{"compound": "La4Pb3", "space_group": "R-3", "method": "PBEsol", "density [g/cm³]": 8.476, "mean distance to the nearest neighbour [Å]": 3.263, "lattice constant a [Å]": 13.90, "lattice constant c [Å]": 8.275, "mean distance from the Pb site to its 10 nearest neighbours [Å]": 3.539}
{"compound": "Nb6V5Ni", "space_group": "Immm", "method": "r²SCAN", "density [g/cm³]": 7.798, "mean distance to the nearest neighbour [Å]": 2.652, "lattice constant a [Å]": 4.564, "lattice constant b [Å]": 6.283, "lattice constant c [Å]": 12.94, "mean distance from the V site to its first shell of neighbours [Å]": 2.817}